Calculated properties

β-SiC, nickel on the silicon site, 3C polytype, charge +1, spin 1/2, about C3v symmetry, nucleus: C with 4 Si at 1.89 Å, 4.78 Å from the atom with the most spin, mean of 3 alike
functional: DD-PBE0 on HSE06 geometries
A_iso(¹³C): 5.44 MHz
¹³C anisotropic hyperfine parameter b (A∥ = a + 2b): 1.12 MHz
site spin magnetisation (Voronoi-cell integration): 0.009 electrons